Within r²SCAN+rVV10, a film of Fm-3m Cu(110) on R-3m LaCuO2(01-12) is found to have a shortest nearest-neighbor distance across the interface of 1.98 Å and an interfacial dipole of 1.35 eV.